Within r²SCAN, orthorhombic Y2ZrAl (Imm2) is found to have a resistivity times mean free path along worst axis of 28.6 ×10⁻¹⁶ Ω m². Within r²SCAN, tetragonal Hf2ZrPd3 (P4/mmm) is found to have a states at the Fermi level of 0.78 per eV per atom.